{"formula": "bare Cu(111)", "case": "surface Cu atom (bonded to 9 Cu, and to Si of the adsorbate; level with the adsorbate-free surface's top heavy atom) beside intact adsorbed SiCl3, coverage 1.14 per nm²", "xc": "r²SCAN on r²SCAN+rVV10 geometries", "ground-state Bader charge of Cu [e]": -0.18, "final-state partial charge on Cu from Bader analysis, including the charge of the core hole [e]": 0.36}